According to r2SCAN+rVV10//rev-vdW-DF2, the reaction HCOOH* → HCO* + OH* on Ru(10-15) precovered with 1.8 (EtCp) per nm² (1.69 nm² cell) (remark: the same calculation in rev-vdW-DF2 missed its lab check on clean surfaces' barriers) has an activation barrier for the back reaction starting from separately adsorbed products of 1.43 eV.
At the r2SCAN+rVV10 level, interstitial oxygen close to the interface of a-HfO₂ on 1L WS₂ (3.7 Å into the amorphous HfO2 from interface 2, bonded to 2 Hf at charge 0, bonded to 4 Hf at charge -2) (remark: one site in one model; includes a wider rearrangement of the stack; the defect moves or rebonds away from this site; its depth differs with its charge; the same calculation in HSE06 missed its lab check) shows an effective correlation energy U_eff at charge state -1 of -1.05 eV.
According to r²SCAN, F on C's site next to a vacancy of C in 4H-SiC (P63mc) (on the quasi-cubic site of C and the quasi-cubic site of C, net spin 1 μB at charge +2 and 0 μB at charge +1, in a metastable form at charge +1) has a mass-weighted displacement ΔQ between charge states +2 and +1 of 1.21 amu^½ Å and a max. atomic displacement, +2/+1 of 0.18 Å.
At the rev-vdW-DF2 level, the band of the Hf-O stretch of OH bonded to Hf (the 3rd highest in wavenumber of 3 such; one mode per cell) at the reacting site after the step O-Hf(C5H5)(OH)2* + H2O → O-Hf(OH)3* + CpH (earlier: HfCp(NMe2)3 binds at O-H and loses NMe2 as HNMe2, then H2O replaces the grafted group's NMe2 with OH, releasing HNMe2 (twice)) on alpha-cristobalite SiO₂ (101) surface carrying 4.9 × 10¹⁴ single silanols/cm² (1.6 nm² cell) (remark: the product may have lower forms) shows a d_avg of the bonds involved in the stretching mode of 2.013 Å.
At the PBEsol ΔSCF on r2SCAN+rVV10 geometries level, a Cl atom (in Cl3Ti; bonded to Ti) of the adsorbed product of the step N-H* + TiCl4 → N-TiCl3* + HCl on AlN(101̄0) slab with each top Al terminated by a single NH₂ and each top N by a single H (coverage 1.08 per nm²) (remark: its lab check passed, but had no case like this; the product may have lower forms) shows a Cl 2p3/2 core ionization energy (relative to the vacuum level of the surface with no adsorbate, calibrated using one experimental peak) of 201.44 eV.
According to HSE06, the V_Al-N_O associate in rhombohedral LaAlO₃ (R3̄c) (in its lowest form at each charge) (remark: rough, as the host's stress is far from linear; the pair may not be bound; not checked against measurements) has a pressure coefficient of the (+1/-3) transition level relative to the valence band maximum of 9 meV/GPa and a pressure dependence of the (+1/-3) level depth below EC, d(EC − ET)/dP of -18 meV/GPa.
At the r²SCAN level, Ge_i in Si-rich a-SiN:H with 13 at.% H (charge +4, Fermi level at mid-gap, mean over cells' lowest sites) (remark: not checked against measurements; the glass is a bond-switching model) shows an E_sol vs. bulk Ge of 7.50 eV and a solution energy relative to an isolated Ge atom of 3.62 eV.
At the optB88-vdW//rev-vdW-DF2 level, the reaction W((CH3)3CN)2(N(CH3)2)2(g) → W(s) + 2 CH3C(CH2)CH3(g) + 2 C2H2(g) + 5 H2(g) + 2 N2(g) (remark: this method missed its lab check, putting depositions too far uphill) shows a ZPE-uncorrected reaction energy (electronic energies only) of 8.81 eV, a ΔrG at 200 °C, pi = 1 bar for every gas of 0.55 eV, a ΔrG at 300 °C, pi = 1 bar for every gas of -0.85 eV and a ΔrG at 400 °C, pi = 1 bar for every gas of -2.28 eV.
At the HSE06-D3(BJ)//r2SCAN+rVV10 level, a neutral Zn atom on Ga's site in GaSb(110) clean surface (1.58 nm² cell) (remark: r2SCAN+rVV10 missed its lab check; its electronic state is in doubt) shows an E_seg (layer 6 → top layer), negative if favorable of -0.03 eV, a ΔE_seg(L6→L2), negative for favourable segregation of 0.02 eV, a subsurface segregation energy from layer 6 to layer 3, negative if favored of -0.01 eV and an E_seg, 6th → 4th layer (negative if favorable) of -0.02 eV.
According to PBEsol on HSE06 geometries, Co_Ge in alpha-Ge (at the measured lattice, charge -2, spin 3/2, about Td symmetry, nucleus: Ge with 4 Ge at 2.44 to 2.45 Å, 6.18 Å from the atom with the most spin, mean of 12 alike) (remark: the isotropic part lacks core polarization) has an a_iso(⁷³Ge) of -4.71 MHz and a b(⁷³Ge) (hyperfine tensor with A∥ = a + 2b) of -0.29 MHz.
According to RPBE on rescaled r2SCAN geometries, a freestanding [21̄1̄0]-oriented nanowire, 1.18 nm in diameter, of TaSi₂ (P6₂22) (36 atoms per repeat, as Ta12Si24) (remark: this method missed its lab check on elements' work functions; partly reconstructed from the ideal cut) has a work function Φ of 4.25 eV.
At the r²SCAN level, an O atom (of a hydroxyl; neighbours Ga at 1.87 Å (which has 4 O), Zn at 1.94 Å (4 O); H at 1.002 Å; 1.0 Å from the defect) at interstitial H (charge -1; as a hydroxyl; nearest metals Ga at 2.3 Å, Zn at 2.4 Å, In at 3.0 Å, Ga at 3.1 Å and In at 3.1 Å) in amorphous In-Ga-Zn oxide (In:Ga:Zn = 1:1:2) (remark: not checked against measurements; a learned potential made the glass; it may ionize in a larger cell; metals trap two of the electrons, and in HSE06 such forms are almost never as stable as charge +1; without the cell's charged background, about 0.2 eV higher per unit of positive charge; with the core hole its sign may differ) shows an O 1s binding energy shift without final-state effects, relative to the O average in the defect-free film of 0.40 eV and an initial-state contribution to the O 1s binding energy shift, referenced to the same atom with no defect present of 0.67 eV.
According to r2SCAN+rVV10//rev-vdW-DF2, the (CH₃)₂NNH₂* → N(CH₃)₂* + NH₂* step on acac-precovered Mo(110) (2.3 acac nm⁻²) (1.75 nm² cell, acac: acetylacetonate) (remark: the same calculation in rev-vdW-DF2 missed its lab check on clean surfaces' barriers; the layer has a lower arrangement that the search missed) has a forward activation barrier from the adsorbed reactant of 0.52 eV.
At the r²SCAN level, Mo substituting for Cu at the Σ5 (310)[001] symmetric tilt grain boundary in θ-CuAl2 (one solute atom per 0.91 nm²) (remark: not checked against measurements; a lower, rearranged form isn't counted; may depend strongly on the coverage) shows a lowest segregation energy, referenced to a substitutional site in bulk CuAl₂ (negative values favour segregation) of -0.14 eV.
At the PBEsol level, Ru substituting for Al at the Σ7 (321)[-111] symmetric tilt grain boundary in CsCl-type NiAl (one solute atom per 0.92 nm²) (remark: not checked against measurements) shows a lowest segregation energy, referenced to a substitutional site in bulk NiAl (negative values favour segregation) of -0.54 eV.
According to HSE06, the Hf_Al-F_O associate in alpha-Al₂O₃ (R3̄c) (charge +1, spin 1/2, about C1 symmetry, nucleus: Al with 5 O at 1.77 to 2.03 Å, 2.8 Å from the atom with the most spin) (remark: the isotropic part lacks core polarization) has an isotropic component of the aluminum-27 hyperfine interaction of 151 MHz and a ²⁷Al dipolar hyperfine coupling b (A∥ = a_iso + 2b) of 13.8 MHz.
At the optB88-vdW//rev-vdW-DF2 level, CH₃CHOH adsorbed on the (111) surface of Ir precovered with 2.5 Me-amd per nm² (1.61 nm² cell, Me-amd: N,N'-dimethylacetamidinate) (remark: the same calculation in rev-vdW-DF2 missed its lab check on clean surfaces; the clean surface's cell may differ in width) shows a change in adsorbate binding energy from the clean surface (positive = weakened, negative = strengthened) of 0.12 eV.
According to r2SCAN+rVV10, an Al atom (in C4H10Al; bonded to 2 C, and to 2 O of the surface) of the adsorbed product of the step O-H* + AlEt3 → O-AlEt2* + C2H6 on ZrO₂(001) (monoclinic, hydroxylated, bridging OH at 7.5 nm⁻²) (coverage 0.93 per nm²) (remark: the product may have lower forms) has a r(Al-C) of 1.98 Å, a shortest Al–O_surf bond distance of 1.80 Å, a longest Al–O(surf) bond length of 1.86 Å and a height relative to the topmost heavy atom of the surface before adsorption of 1.1 Å.
According to LAK on r2SCAN geometries, an O atom (bonded to 2 In and 2 Zn; 2.55 Å from the defect) at two interstitial H from a split H2 (charge 0; as one H on metal and a hydroxyl; the metals nearest to either H are Zn at 1.6 Å, Zn at 2.4 Å, Zn at 2.4 Å, Zn at 2.5 Å and In at 2.6 Å) in amorphous In-Zn oxide (In:Zn = 1:2) (remark: such values missed their lab check; a learned potential made the glass) has a nuclear quadrupole coupling constant C_Q of ¹⁷O of 1.66 MHz.
At the r2SCAN+rVV10 level, a shorted capacitor of wurtzite Al0.75Y0.25N (0001) between B-ended ZrB2(0001) electrodes (8 cation planes thick, ordered alloy with zigzag chains of the rarer cation, AlB2-type ZrB2 strained to fit the film, abrupt single-domain model) (remark: not checked against measurements) shows a min. principal electrode strain for lattice matching to the film (tensile > 0) of 1.6 % and a first principal strain ε1 of the electrode lattice-matched to the film (tension positive) of 5.6 %.
At the DD-r2SCAN level, Ba on Hf's site next to Ta on Hf's site in monoclinic HfO2 (P21/c) (net spin 1 μB at charge +2 and 0 μB at charge +1) (remark: the host also self-traps holes; such values missed their lab check) shows a vertical optical transition energy for hole ionization at q = +2 of 2.55 eV.
At the r2SCAN+rVV10 level, orthorhombic antipolar Hf₀.₅Zr₀.₅O₂ (space group No. 61, Pbca) containing uncompensated oxygen vacancies on 1.56% of the O sublattice (clamped to the polar phase's (001) plane at 0% biaxial strain, in its own lowest orientation, one quasi-random Hf16Zr16O63 cell) shows an average QTAIM atomic charge of Hf of 2.73 e, an average QTAIM atomic charge of Zr of 2.61 e and an average QTAIM atomic charge of O of -1.36 e.
According to TASK, O_i near the m-ZrO₂(001)/a-SiO₂ interface (3.6 Å into the monoclinic ZrO2 from interface 1, bonded to 1 O + 3 Zr at charge +2, bonded to 3 Zr at charge -2) (remark: one site in one model; the defect moves or rebonds away from this site; its depth differs with its charge; the same calculation in HSE06 missed its lab check) has an effective correlation energy U_eff at charge state +1 of -0.56 eV and an effective correlation energy U_eff at charge state 0 of 1.56 eV.
According to ωB97M-V//ωB97X-D3(BJ), gaseous SeCl(OSiMe3) (name: chloro(trimethylsiloxo)selenium) has a Se 4p character of the orbital vacated on vertical ionization of 74 %, a Cl 3p character of the orbital vacated on vertical ionization of 14 %, an O 2p character of the orbital vacated on vertical ionization of 10 % and an rms radius of the orbital vacated by ionization without geometry relaxation of 1.6 Å.
According to DD-r2SCAN, the C_Si-B_Si associate in β-Si₃N₄ (net spin 2 μB at charge +1 and 1 μB at charge 0, in a metastable form at charge +1) (remark: from an extrapolated curve; such values missed their lab check) has a structural relaxation energy of the q = +1 state from the atomic positions of the q = 0 state of 0.97 eV and a Huang–Rhys factor in charge state +1, starting from the geometry of charge state 0 of 15.
At the PBEsol on HSE06 geometries level, the model's 11 O atoms bonded to two Hf and one Zn in the amorphous HfO2 in a stack of HfO₂ on InGaZn₄O₇ (both amorphous) (remark: atoms' shifts narrowly missed their lab check; one small model of the interface) shows an average initial-state oxygen 1s core-level binding energy shift with respect to the mean line position within the amorphous HfO₂ of -0.01 eV, a lowest initial-state shift ΔEB of the O 1s level relative to its mean in the interior of the amorphous HfO₂ of -0.69 eV and a max initial-state ΔEB(O 1s) relative to the average EB inside the amorphous HfO₂ of 0.36 eV.
According to r²SCAN, the Ga_As-C_As associate in zinc-blende GaAs (charge -1) (remark: such values missed their lab check, which had only other elements; one k-point can split like atoms by about 0.3 eV) has a ΔEB(Ga 2p) w.r.t. perfect bulk (initial-state approx., 1 atom, 1.4 Å from defect center) of 0.12 eV, a ΔEB(Ga 2p) w.r.t. perfect bulk (initial-state approx., 1 atom, 2.1 Å from defect center) of -1.01 eV, a Ga 2p core-electron binding energy shift ΔCEBE referenced to defect-free bulk (initial-state model, mean of 2 atoms at a distance of 2.9 Å from the defect centre) of -0.27 eV, a Ga 2p core-electron binding energy shift ΔCEBE referenced to defect-free bulk (initial-state model, mean of 2 atoms at a distance of 3.0 Å from the defect centre) of -0.74 eV, a ΔEB(Ga 2p) w.r.t. perfect bulk (initial-state approx., 1 atom, 4.0 Å from defect center) of -0.19 eV and a ΔEB(Ga 2p) w.r.t. perfect bulk (initial-state approx., 1 atom, 4.2 Å from defect center) of -0.86 eV.
According to r2SCAN with HSE06 band edges, Pdᵢ in Al₇BN₈ (Cm) (an ordered alloy, with the pure elements as reservoirs) (remark: a lower state may be missing; not checked against measurements) has a defect formation enthalpy with the Fermi energy at midgap of 3.27 eV and a defect charge state q (EF at midgap) of 0.00 e.
According to RPBE on r2SCAN geometries, Zn diffusion via vacancies in WC (P6̄m2) (on C's site, paired with a vacancy of C) (remark: not checked against measurements) has a solute–vacancy binding enthalpy at 0 K (positive when the pair is bound) of 0.43 eV.
At the r²SCAN level, oxygen at the Σ5 (001) twist grain boundary in face-centered cubic rhodium (substituting for Rh 0.4 Å from the boundary plane, one solute atom per 0.72 nm²) (remark: this method missed its lab check; the solute relaxes over 1 Å off that site) shows a segregation energy relative to an interstitial site in bulk Rh (negative = favorable segregation) of -1.04 eV.
At the rev-vdW-DF2 on r2SCAN+rVV10 geometries level, the reaction Si-CH3 + H2S → Si-SH + CH4 of one molecule with one Si-CH3 bond in methylated silica glass (SiCOH) with three Si atoms per methyl group (simulation cell Si₃₀C₁₀O₅₅H₃₀) (at one 1.84 Å bond picked for a low transition state, with the attacked Si bonded to 3 O and 1 C, and the leaving C to 3 H and 1 Si at angles of 109°, 111° and 112° to the bond) (remark: barely checked against measurements; the glass is a bond-switching model; probably about 0.2 eV too low, to judge by coupled cluster on molecules) shows a transition-state energy relative to the gas-phase molecule and pristine glass of 1.90 eV and an activation energy Ea from the lowest-energy pre-reaction state at the bond of 2.37 eV.
At the PBEsol ΔSCF on HSE06 geometries level, an N atom (bonded to 3 Si at 1.73 to 1.83 Å; 3.2 Å from the defect's centre; 0.3 Å into the amorphous SiO2 from the interface) at a Si dangling bond (backed by three Si) with N in place of the Si (charge 0; 1.8 Å into the Si from the interface) in a stack of nitrided SiO₂ on (001) silicon (remark: atoms' shifts narrowly missed their lab check; one small model of the interface) shows a N 1s BE shift vs. the same atom without the defect of 0.09 eV, a N 1s binding-energy shift excluding final-state screening, vs. the same atom with no defect of 0.15 eV and a final-state term of ΔEB(N 1s) relative to the same atom in the defect-free model of -0.06 eV.